First-principles data

Crystal & Symmetry & Case & Theory & Remark & Result \\
\hline
α-quartz SiO2(0001) with 9.7 geminal silanols per nm² & - & Ta atom (bonded to 5 Cl, and to O of the surface) of intact adsorbed TaCl5, coverage 0.70 per nm² & r2SCAN ΔSCF on r2SCAN+rVV10 geometries & not checked against measurements; less sure for a transition metal in a compound & XPS chemical shift of Ta 4f7/2 vs. Ta bonded to 5 Cl in TaCl5(g) -0.80 eV; initial-state contribution to the tantalum 4f7/2 chemical shift from tantalum with 5 bonded chlorine neighbours in TaCl5 vapour -0.04 eV; core-hole screening part of the Ta 4f7/2 CLS relative to Ta coordinated to 5 Cl in an isolated TaCl5 molecule -0.76 eV \\
bare TiN(100) facet & - & reaction MoO2Cl2 → MoO2Cl* + Cl* (dissociative adsorption), 1.16 nm² simulation cell & r2SCAN+rVV10 & not checked against measurements & ΔE_ads before reaction (negative if bound) -4.87 eV; reaction energy relative to the separated reactants -4.26 eV \\
bare (110) face of RuAl & - & Si atom (in ISi; bonded to I, and to 2 Ru of the surface) of reacted SiI4 (split into ISi (on Ru) and 3 × I (on Ru)), surface coverage 1.00 nm⁻² & PBEsol ΔSCF on r2SCAN+rVV10 geometries & its lab check passed, but had no case like this; other products may be lower & binding energy Eb of the silicon 2p3/2 level with respect to the Fermi energy after calibration to one experimental line 99.74 eV \\
Al(N(CH3)2)3 adsorbed on Al-terminated Al3Ti(110) & - & - & detailed balance with unit sticking on r2SCAN+rVV10//rev-vdW-DF2 & the same calculation in rev-vdW-DF2 missed its lab check on binding energies & log10 k_des (s⁻¹) at 200 °C -9.8; log10 k_des (s⁻¹) at 300 °C -4.7; log10 k_des (s⁻¹) at 400 °C -1.1 \\
m-HfO2(001) between two TaC(001) contacts & - & O atom (bonded to 3 Hf at 2.04 to 2.14 Å; 4.7 Å into the monoclinic HfO2(001) from the electrode's outer plane) in a stack & LAK ΔSCF on r2SCAN geometries & atoms' shifts narrowly missed their lab check; one small model of the interface; the shift's zero is unsure by a few tenths of an eV & oxygen 1s binding energy minus its average over the monoclinic HfO2(001) region 3 to 5.5 Å away from the metal -0.08 eV \\
bare C54-TiSi2(001) & - & reaction Hacac → acac* + H* (by O-H scission; Hacac = acetylacetone (enol)), 1.57 nm² cell & r2SCAN+rVV10 & not checked against measurements; other bonds change too; the slab has a lower form & energy of the adsorbed products relative to the separated reactants, with surface annealing -3.01 eV \\
the reaction Ru(C2H5)Cp(CO)2* + O* → Ru(C2H5)Cp(CO)* + CO2* on Ru(0001) precovered with 5.0 O per nm² & - & 1.59 nm² cell & harmonic transition-state theory on optB88-vdW//rev-vdW-DF2 & the same calculation in rev-vdW-DF2 missed its lab check on clean surfaces' barriers; the barrier may be too low, as DFT didn't follow the whole path; DFT didn't follow the whole path; may be too fast, as any rise to the separated fragments isn't counted & log10 of the site-normalized forward rate constant in s⁻¹ at unit coverages, 200 °C -3.2; log10 of the site-normalized forward rate constant in s⁻¹ at unit coverages, 300 °C -0.5; log10 of the site-normalized forward rate constant in s⁻¹ at unit coverages, 400 °C 1.4 \\
SrTiO3 in the perovskite structure with 1 La and 1 Al substituting for Sr and Ti, respectively, per 4 f.u. & - & lowest arrangement found, (111) film clamped to the lattice of SrRuO3, space group P1, pseudocubic axes a ≤ b ≤ c & DFT-LDA & not checked against measurements; for one orientation of the dopants & lattice parameter along the a axis 3.834 Å; lattice parameter b 3.835 Å; c 3.856 Å; volume per f.u. 56.69 Å3; mean angle subtended at a shared anion by adjacent octahedral cations 169.1 deg; largest cell-angle deviation Δθ_max from 90° 0.9 deg \\
gaseous GeMe2(iPr)⁺ & - & singlet, cation of: isopropyldimethylgermanium & ωB97X-D3(BJ) & - & zero-point vibrational energy 4.549 eV \\
interstitial H near the interface of Si3N4 on Si(001) & - & 1.3 Å into the amorphous Si3N4 from interface 2, bonded to 1 N at charge +1, bonded to 1 Si at charge -1, Fermi level at the VBM of Si, against H2 molecules & HISS & one site in one model; its depth differs with its charge; not checked against measurements & defect formation energy in charge state -1 1.51 eV \\
bare Ru(0001) versus methylated amorphous SiO2 (a model of SiOCH), with 2.8 Si-CH3 and 1.4 OH per nm² & - & initial uptake of RuO4 after the inhibitor acetic acid (100 Pa; a full layer wherever it stays), precursor at 10 Pa & transition-state theory on rev-vdW-DF2//r2SCAN+rVV10 (no better than guessing on published processes) & this method missed its lab check on sticking probabilities; first steps on ideal surfaces, not a film's selectivity; one patch of a glass that a learned potential made; the limits are for a further step that takes 1 s or no time; the slab may have a lower form; this approach missed its lab check on selectivity; uptake on Ru(0001) is rough; uptake on SiOCH may be too low & lower bound on the orders of magnitude by which uptake is faster on Ru(0001) than on SiOCH at 250 °C 2.3; lower bound on the orders of magnitude by which uptake is faster on Ru(0001) than on SiOCH at 350 °C -0.9; log10(uptake rate on Ru(0001) / uptake rate on SiOCH) at 250 °C, upper limit 4.3; log10(uptake rate on Ru(0001) / uptake rate on SiOCH) at 350 °C, upper limit 5.6 \\
La7Os4C9 & C2/m & r2SCAN-optimized geometry with lattice parameters b < c < a & HSE & - & resistivity times electron mean free path (same λ for all states, from the directional mean of the conductivity) 70.4 ×10⁻¹⁶ Ω m² \\
Ce-substituted Pca2₁ ZrO2, 12.5% of cation sites & - & zero external stress, random alloy modelled by one Zr28Ce4O64 SQS & r2SCAN+rVV10 & - & mass per unit volume 6.159 g/cm^3; effective IR-active phonon frequency 287 cm-1 \\
amorphous Si3N4 with 4.3 NH2 and 4.3 NH per nm² & - & reaction N-H* + Hf(NEtMe)4 → N-Hf(NEtMe)3* + HNEtMe (Hf(NEtMe)4 = tetrakis(ethylmethylamido)hafnium), 2.33 nm² cell & optB88-vdW//r2SCAN+rVV10 & r2SCAN+rVV10 missed its lab check on barriers; its edge-sharing tetrahedra may be unusually reactive; one patch of a glass that a learned potential made; the slab has a lower form & activation energy from the adsorbed state 0.41 eV; ETS relative to the separated reactants -0.95 eV \\
adsorbed CH3CHO on Cu(111) & - & - & optB88-vdW//rev-vdW-DF2 & the same calculation in rev-vdW-DF2 missed its lab check on binding energies & harmonic ΔG_ads at 200 °C, 10 Pa 0.74 eV; harmonic ΔG_ads at 300 °C, 10 Pa 0.96 eV; harmonic ΔG_ads at 400 °C, 10 Pa 1.18 eV \\
IrCl(PF3)2 → IrCl(PF3) + PF3 (gas phase) & - & - & B2GP-PLYP-D3(BJ)//ωB97X-D3(BJ) & not checked against measurements; includes a large, rough spin-orbit shift & energy required to break the bond at T = 0 K 2.91 eV \\
Rh(111) surface reaction H* + Al(CH3)* → CH4* + Al* & - & - & harmonic transition-state theory on r2SCAN+rVV10//rev-vdW-DF2 & the same calculation in rev-vdW-DF2 missed its lab check on barriers; the slab's lower magnetic state isn't used & log10 of the site-normalized forward rate constant in s⁻¹ at unit coverages, 200 °C -5.5; log10 of the site-normalized forward rate constant in s⁻¹ at unit coverages, 300 °C -2.3; log10 of the site-normalized forward rate constant in s⁻¹ at unit coverages, 400 °C -0.1; base-10 logarithm of the per-site reverse rate constant in s⁻¹ at 300 °C and unit coverages 3.3 \\
Cd adatom on substrate-free graphene with a 5/7-ring tilt grain boundary of misorientation 21.8° & - & - & rev-vdW-DF2 on r2SCAN+rVV10 geometries & not checked against measurements & barrier to cross the sheet from its landing position 9.60 eV \\
2×1-reconstructed clean Si(001) & - & reaction AsH2C(CH3)3(g) → AsHC(CH3)3* + H* (dissociative adsorption; AsHC(CH3)3 goes to the Si atom and H to the Ge atom) at neighbouring atoms of two dimers in one row (bare Si and bare Ge), 2.36 nm² simulation cell & r2SCAN+rVV10 & a state with two lone dangling bonds may have a lower, spin-polarized form & ZPE(product) − ZPE(separated reactants) 0.01 eV \\
gaseous RhOI & - & name: iodooxorhodium & ωB97M-V//ωB97X-D3(BJ) & - & change in anion energy upon geometry optimization from the neutral structure -0.61 eV \\
3C-silicon carbide & F-43m & Ba_Si defect, charge state +2, 4 unpaired electrons, free-carrier scattering neglected, defect concentration 1 × 10²⁰ cm⁻³, T = 300 K, RTA & r2SCAN + T-matrix and Boltzmann transport & this method missed its lab check on dopants that give free carriers; the defect's scattering is probably a little low; leaves out scattering by the defect's spin or reorientation; may not be converged in the phonon mesh & frequency at which the cumulative κL reaches 50% of its total 5.2 THz; mean free path below which phonons carry 50% of the heat 150 nm \\
Si–N bond-breaking reaction between HF2⁻ and a cluster mimicking silicon nitride (Si(NH2)2F-NHSiH3) under aqueous conditions & - & 4 added explicit waters, c(etchant) = 1 mol/L, along the associative path & ωB97M-V/SMD//B3LYP-D4 & this method missed its lab check; probably overstates the barrier, as another protonated group would leave first; another path, with a much lower barrier, may be taken instead; ωB97M-V's Si-N barriers are far below those from measured etch rates & gas-phase electronic energy term in the Gibbs free energy barrier ΔG‡ at 25 °C 103.2 kJ mol⁻¹; continuum solvation contribution to the Gibbs energy of activation at 25 °C -42.5 kJ mol⁻¹; ZPE part of the Gibbs barrier (25 °C) -15.5 kJ mol⁻¹; thermal enthalpy part of the Gibbs energy barrier at 25 °C -1.4 kJ mol⁻¹; entropy term (-TΔS) of the free energy barrier at 25 °C 3.0 kJ mol⁻¹ \\
reaction Mo((CH3)3CN)2(N(CH3)2)N* → Mo((CH3)3CN)2(N(CH3)2)* + N* on Mo/N-terminated β-Mo2N(001) & - & - & harmonic transition-state theory on r2SCAN+rVV10//rev-vdW-DF2 & the same calculation in rev-vdW-DF2 missed its lab check on barriers; the program warned about an electronic state & log10 k_fwd (s⁻¹) at 200 °C 2.0; log10 k_fwd (s⁻¹) at 300 °C 3.9; log10 k_fwd (s⁻¹) at 400 °C 5.3; base-10 logarithm of the per-site reverse rate constant in s⁻¹ at 300 °C and unit coverages 3.7 \\
the aqueous equilibrium [Zn(H2O)6]²⁺ + P2O7⁴⁻ ⇌ [Zn(P2O7)(H2O)4]²⁻ + 2 H2O & - & ligand, in any protonation state: pyrophosphate & PBE0-D3(BJ)/SMD//B3LYP-D4 with no outer waters & the same calculation in ωB97M-V/SMD missed its lab check; the method's mean absolute error on like measurements is 8.8 log units & log10 of the association constant at 25 °C 28.5 \\